Calculated properties

compound & space group & system & functional & density of states within about 0.4 eV of the Fermi level [states/eV per atom] \\
\hline
gamma-Ti3O5 & C2/c & Be substituting for O (site 1 of 3), 1 in 20 & GFN1-xTB (tight binding) & 1.575 \\